DFT results

Calculations on a neutral Te vacancy (VTe) in Y$_{3}$AsTe$_{2}$ (P-3m1) (54-atom host supercell, chemical potentials taken from the elemental phases) with SevenNet-l3i5 (machine-learned potential) yield a formation energy E$_{f}$ of 3.20 eV. With r2SCAN+rVV10, we obtain for a neutral In vacancy (VIn) (site 4 of 5) in ordered In$_{2.5}$Al$_{0.5}$NAs$_{2}$ (P3m1) (36-atom host supercell, chemical potentials taken from the elemental phases) (remark: doubtful: it includes the strain energy of another functional's geometry) a formation energy E$_{f}$ of 2.28 eV. With HSE06, we obtain for a neutral O interstitial in Sc2BiO (P4/nmm) (32-atom cell, from the pure elements) (remark: doubtful: it includes the strain energy of another functional's geometry) a formation energy E$_{f}$ of -3.67 eV. Calculations on a neutral Cd vacancy (VCd) in CdSnWO$_{6}$ (P4$_{2}$nm) (36-atom host supercell, chemical potentials taken from the elemental phases) with optPBE-vdW (remark: doubtful: the cell isn't fully relaxed) yield a formation energy E$_{f}$ of 5.13 eV. Calculations on a neutral Al vacancy (next to 4 As) in Al6PAs5 (C222) (48-atom cell, from the pure elements) with GGA-PBEsol (remark: doubtful) yield a formation energy E$_{f}$ of 4.14 eV. Calculations on a neutral Sn interstitial in Au2CuSn4 (C2/m) (28-atom cell, from the pure elements) with PET-OMat-S (machine-learned potential) yield a formation energy E$_{f}$ of 0.98 eV. Calculations on a neutral S interstitial (S$_{i}$) in Cu$_{3}$PS$_{4}$ (P-43m) (32-atom host supercell, chemical potentials taken from the elemental phases) with PET-OMat-S (machine-learned potential) yield a formation energy E$_{f}$ of 1.91 eV. Calculations on a neutral Y interstitial in YIrZn (P31m) (27-atom cell, from the pure elements) with LDA (remark: doubtful: it includes the strain energy of another functional's geometry) yield a formation energy E$_{f}$ of 1.11 eV. Calculations on a neutral Pd vacancy (VPd) (site 3 of 3) in Pd$_{3}$NiGe$_{4}$ (Pm) (32-atom host supercell, chemical potentials taken from the elemental phases) with LDA (remark: doubtful: it includes the strain energy of another functional's geometry) yield a formation energy E$_{f}$ of 2.02 eV. With r2SCAN+D3(BJ), we obtain for a neutral Te interstitial (Te$_{i}$) in ordered Cd$_{0.25}$Hg$_{0.5}$Zn$_{0.25}$Te (P1) (32-atom host supercell, chemical potentials taken from the elemental phases) a formation energy E$_{f}$ of 1.54 eV. With GAM, we obtain for a neutral Ti vacancy (VTi) (site 1 of 2) in Cu$_{2}$Ti$_{3}$O$_{8}$ (C2/m) (26-atom host supercell, chemical potentials taken from the elemental phases) (remark: not the ground state; doubtful: it includes the strain energy of another functional's geometry) a formation energy E$_{f}$ of 10.47 eV. Calculations on a neutral Cu-on-Si antisite defect (CuSi) in BaCuSi (P2$_{1}$3) (24-atom host supercell, chemical potentials taken from the elemental phases) with r2SCAN+SOC (remark: doubtful: it includes the strain energy of another functional's geometry) yield a formation energy E$_{f}$ of 0.86 eV. With SOGGA, we obtain for neutral interstitial O (O$_{i}$) in LaCu$_{4}$P$_{3}$ (P4/mmm) (32-atom host supercell, chemical potentials taken from the elemental phases) (remark: doubtful: it includes the strain energy of another functional's geometry) a formation energy E$_{f}$ of -1.70 eV. With GGA-PBEsol, we obtain for a neutral Mg interstitial (Mg$_{i}$) in Mg$_{2}$Cd$_{2}$Zn$_{3}$S$_{7}$ (P1) (28-atom host supercell, chemical potentials taken from the elemental phases) a formation energy E$_{f}$ of 1.30 eV. Calculations on a neutral Al interstitial in InGa5AlSb7 (Cm) (28-atom cell, from the pure elements) with vdW-DF-cx (remark: doubtful: it includes the strain energy of another functional's geometry) yield a formation energy E$_{f}$ of 1.79 eV. With SevenNet-0 (machine-learned potential), we obtain for neutral interstitial C (C$_{i}$) in NiAuSn$_{4}$ (P4/mmm) (24-atom host supercell, chemical potentials taken from the elemental phases) a formation energy E$_{f}$ of 2.98 eV. Calculations on a neutral Cl-on-Se antisite defect (ClSe) in C$_{3}$Se$_{2}$Cl$_{4}$ (P2$_{1}$/m) (36-atom host supercell, chemical potentials taken from the elemental phases) with r2SCAN+D3(BJ) yield a formation energy E$_{f}$ of 0.78 eV. Calculations on a neutral Se interstitial in Y4TeSe2 (R-3m) (28-atom cell, from the pure elements) with GGA-PBEsol yield a formation energy E$_{f}$ of -3.43 eV. With GGA-PBEsol, we obtain for a neutral S vacancy (Vac$_{S}$) (site 1 of 3) in a sheet of ordered VSnS$_{1.5}$Se$_{2.5}$ (36-atom host supercell, chemical potentials taken from the elemental phases) a formation energy E$_{f}$ of 1.88 eV. With GGA-PBEsol, we obtain for a neutral O interstitial (O$_{i}$) in KTaO$_{3}$ (Pm-3m) (40-atom host supercell, chemical potentials taken from the elemental phases) a formation energy E$_{f}$ of 1.80 eV. Calculations on a neutral N vacancy (VN) (site 8 of 8) in ordered Hf$_{0.375}$Zr$_{0.5}$Ti$_{0.125}$N (Cm) (48-atom host supercell, chemical potentials taken from the elemental phases) with BEEF-vdW (remark: doubtful: it includes the strain energy of another functional's geometry) yield a formation energy E$_{f}$ of 3.15 eV. Calculations on a neutral Li interstitial in BeB2C2 (Pmmn) (40-atom cell, from the pure elements) with r²SCAN yield a formation energy E$_{f}$ of 0.22 eV. With GGA-PBEsol, we obtain for a neutral Al interstitial (Al$_{i}$) in ordered SrPtGa$_{0.5}$Al$_{0.5}$ (C2/c) (24-atom host supercell, chemical potentials taken from the elemental phases) a formation energy E$_{f}$ of 1.58 eV. Calculations on a neutral S vacancy (VS) in LiLuS$_{2}$ (R-3m) (28-atom host supercell, chemical potentials taken from the elemental phases) with WC (remark: doubtful: it includes the strain energy of another functional's geometry) yield a formation energy E$_{f}$ of 5.08 eV. Calculations on a neutral O vacancy (VO) (next to 2 Bi) in Ba$_{4}$FeBi$_{3}$O$_{12}$ (Im-3m) (40-atom host supercell, chemical potentials taken from the elemental phases) with GGA-PBEsol (remark: doubtful) yield a formation energy E$_{f}$ of 1.95 eV. Calculations on a neutral Te-on-Sn antisite defect (TeSn) in HfSnSe$_{2}$Te$_{2}$ (P-3m1) (24-atom host supercell, chemical potentials taken from the elemental phases) with r2SCAN+D3(BJ) yield a formation energy E$_{f}$ of 1.40 eV. Calculations on a neutral Nb vacancy (VNb) in Nb$_{2}$PtPd$_{9}$ (P4/mmm) (24-atom host supercell, chemical potentials taken from the elemental phases) with r2SCAN+SOC (remark: doubtful: it includes the strain energy of another functional's geometry) yield a formation energy E$_{f}$ of 2.56 eV. Calculations on a neutral La-on-Ni antisite (6-fold site) in LaZrNi8B2 (P6/mmm) (36-atom cell, from the pure elements) with GGA-PBEsol yield a formation energy E$_{f}$ of 1.41 eV. With WC, we obtain for a neutral Se vacancy (next to 4 Mg) in Mg2Zn3SSe4 (R3m) (40-atom cell, from the pure elements) (remark: doubtful: it includes the strain energy of another functional's geometry) a formation energy E$_{f}$ of 3.64 eV. With LDA, we obtain for a neutral Si vacancy (site 1 of 7) in Si13C (Imm2) (28-atom cell, C-rich) (remark: doubtful: it includes the strain energy of another functional's geometry) a formation energy E$_{f}$ of 2.63 eV. With r2SCAN+rVV10, we obtain for a neutral N vacancy (VN) in TiCrN (P4/nmm) (24-atom host supercell, chemical potentials taken from the elemental phases) a formation energy E$_{f}$ of 3.54 eV. With HSE06, we obtain for a neutral Ge vacancy (site 2 of 5) in Sn3Si3CGe5 (Cm) (36-atom cell, from the pure elements) (remark: doubtful: it includes the strain energy of another functional's geometry) a formation energy E$_{f}$ of 3.56 eV.